crystal  symmetry  system  method  softest optical mode frequency at q = 0 (negative if unstable) [cm^-1]
VRuGe  P-6m2, hexagonal  using the NbRuGe cell parameters  PET-MAD-S 1.6 (machine-learned potential)  -83.52